Computed values

A surface Hf atom (bonded to 6 O, and to F of the adsorbate; 1.5 Å below the adsorbate-free surface's top heavy atom; one of 3 alike) beside the adsorbed product of the step O-H* + WF6 → O-WF5* + HF on hydroxylated (-111) surface of monoclinic HfO2 with 2.3 terminal and 2.3 bridging OH groups per nm² (surface concentration Γ = 0.76 nm⁻²) was studied in r2SCAN ΔSCF on r2SCAN+rVV10 geometries (remark: its lab check passed, but had no case like this; the product may have lower forms; less sure for a transition metal in a compound), where its ΔE_B(Hf 4f7/2) relative to the substrate line equals 0.29 eV, its initial-state contribution to the Hf 4f7/2 core-level shift relative to the substrate peak equals 0.09 eV and its final-state component of the Hf 4f7/2 CLS (referenced to the substrate line) equals 0.20 eV.